Computed values

crystal & space group & case & method & remark & result \\
\hline
TaRh$_2$Al & I4/mmm, No. 139 & - & PBEsol & - & unit cell dimension a 4.030 angstrom; c 7.165 angstrom; density 11.81 g/cc; mean nearest-neighbour distance 2.696 angstrom \\
CoCuSn$_2$ & P$\bar{3}$m1, No. 164 & - & HSE06 & without LO-TO splitting & ω$_{max}$(Γ) 248 cm-1 \\
Zr$_3$S$_4$Te$_2$ & P$\bar{3}$m1, No. 164 & - & rVV10 & without LO-TO splitting & ω$_{max}$(Γ) 305 cm-1 \\
LiGaSeS & I2$_1$2$_1$2$_1$, No. 24 & - & rev-vdW-DF2 & - & lowest zone-center optical phonon frequency (negative if imaginary) 77.81 cm-1 \\
Zr$_2$GaN & R3m, No. 160 & - & MACE-MPA-0 (machine-learned potential) & - & B$_0$ 145 GPa \\
Zr2Pt2GaSb & I-42d & - & PBEsol & - & volume 20.3 Å³/atom \\
ordered Mg$_{0.4}$Cd$_{0.4}$Hg$_{0.2}$Te & R3m, No. 160 & - & r²SCAN & - & formation energy per atom -0.69 eV per atom \\
ZrAu$_2$Ga & I4/mmm, No. 139 & - & r²SCAN & - & formation energy per atom -0.47 eV per atom \\
tetragonal AgK2O2Rb & I4/mmm, tetragonal & - & r²SCAN & doubtful: two programs disagree under PBEsol & c 9.529 angstrom; ⟨d⟩ from the Rb site to its 2 NNs 2.763 angstrom \\
ordered SbIn$_{0.5}$Ga$_{0.5}$S$_3$ & R3, No. 146 & - & PBEsol & doubtful & static dielectric constant κ 36.7 \\
MoNiAl$_2$ & Fm$\bar{3}$m, No. 225 & +3% biaxial strain in the (001) plane & PBEsol & - & lowest zone-center optical phonon frequency (negative if imaginary) 159.8 cm-1 \\
Ag8TeF6 & R-3 & - & SevenNet-0 (machine-learned potential) & - & volume 16.3 Å³/atom \\